DFT results

[B3LYP-D4/C-PCM] second transition state in the aqueous oxidation of the Ga-N bond of GaCl2(H2O)-NH2 (a cluster model of GaN) by H2O2, 3 further explicit waters, etchant at 1 mol/L, multistep oxidation; at this point: Ga-O forms, N-O forms, Ga-N breaks and O-O breaks: Ga-N distance (bond to the leaving group) = 3.289 Å, magnitude of the imaginary frequency = 401 cm-1, Ga-O distance (forming bond) = 2.020 Å, angle between the forming bond and the bond to the leaving group = 92 degrees
[B3LYP-D4/C-PCM] the intermediate in the aqueous cleavage of the Ga-N bond of Ga(OH)2(H2O)-NH2 (a cluster model of GaN) by HBr, 3 further explicit waters, etchant at 1 mol/L, its parts already together, a path on which the metal first binds the new group; at this point: with the bond whole and a new group other than water on the metal: Ga-N distance (bond to the leaving group) = 1.993 Å, Ga-Br distance (new bond) = 2.369 Å, angle between the new bond and the bond to the leaving group = 107 degrees
[B3LYP-D4/C-PCM] intermediate that forms as NH3 cleaves the Ga–N bond of an aqueous Ga(OH)2(H2O)-NHGa(OH)2(H2O) cluster representing GaN, 3 further explicit waters, etchant at 1 mol/L, a path on which the metal first binds the new group; at this point: with the bond whole and a new group other than water on the metal: Ga-N distance (bond to the leaving group) = 1.951 Å
[B3LYP-D4/C-PCM] second transition state in the aqueous cleavage of the Ga-N bond of Ga(OH)2(H2O)-NHGa(OH)2(H2O) (a cluster model of GaN) by acetic acid, 3 further explicit waters, etchant at 1 mol/L, a path on which the metal first binds the new group; at this point: Ga-N breaks: Ga-N distance (bond to the leaving group) = 3.013 Å, magnitude of the imaginary frequency = 95 cm-1
[B3LYP-D4/C-PCM] TS1 (GaCl2(H2O)-NH2 + HF, Ga–N cleavage, GaN cluster model, aq.), 3 further explicit waters, etchant at 1 mol/L, a path on which the metal first binds the new group; at this point: Ga-F forms and H transfer: Ga-N distance (bond to the leaving group) = 2.005 Å, magnitude of the imaginary frequency = 139 cm-1, Ga-F distance (forming bond) = 2.235 Å, angle between the forming bond and the bond to the leaving group = 80 degrees
[B3LYP-D4/C-PCM] second transition state for Ga–N bond cleavage in Ga(OH)2(H2O)-NHGa(OH)2(H2O) (GaN cluster model) by NH3 in aqueous solution, 3 further explicit waters, etchant at 1 mol/L, a path on which the metal first binds the new group; at this point: Ga-N breaks: Ga-N distance (bond to the leaving group) = 3.035 Å, magnitude of the imaginary frequency = 108 cm-1
[B3LYP-D4/C-PCM] second transition state in the aqueous cleavage of the Ga-N bond of [Ga(OH)3-NH2]⁻ (a cluster model of GaN in an alkali) by H2O2 (keeping its O-O bond), 3 further explicit waters, etchant at 1 mol/L, a path on which the metal first binds the new group; at this point: Ga-N breaks: Ga-N distance (bond to the leaving group) = 3.019 Å, magnitude of the imaginary frequency = 118 cm-1
[ωB97X-D3(BJ)] gaseous Ga(NMe2), name: (dimethylamido)gallium: Ga-N distance = 1.869 Å
[B3LYP-D4/C-PCM] the second transition state in the aqueous cleavage of the Ga-N bond of Ga(OH)2(H2O)-NHGa(OH)2(H2O) (a cluster model of GaN) by two HF, 3 further explicit waters, etchant at 1 mol/L, its parts already together, a path on which the metal first binds the new group; at this point: Ga-F forms: Ga-N distance (bond to the leaving group) = 1.974 Å, magnitude of the imaginary frequency = 142 cm-1, Ga-F distance (forming bond) = 2.591 Å, angle between the forming bond and the bond to the leaving group = 170 degrees
[ωB97X-D3(BJ)] the gas-phase ligand exchange GaF3 + SiH3N(CH3)2 → Ga(N(CH3)2)F2 + SiH3F: Ga-N distance (new bond in the first product) = 1.79 Å, Ga-N Mayer bond order (new bond in the first product) = 1.23, Hirshfeld charge on the Ga in the first product = 0.70 e, Si-F distance (new bond in the second product) = 1.61 Å, Si-F Mayer bond order (new bond in the second product) = 1.06, Hirshfeld charge on the Si in the second product = 0.43 e
[ωB97X-D3(BJ)] gaseous Ga(NMe2)3⁻, doublet, anion of: tris(dimethylamido)gallium: Ga-N distance (center to ligand) = 1.929 Å, N-Ga-N angle = 107 degrees
[B3LYP-D4/C-PCM] the transition state in the aqueous cleavage of the Ga-N bond of GaCl2(H2O)-NH2 (a cluster model of GaN) by OH⁻, 3 further explicit waters, etchant at 1 mol/L, hydrolysis; at this point: Ga-N breaks: Ga-N distance (bond to the leaving group) = 2.884 Å, magnitude of the imaginary frequency = 151 cm-1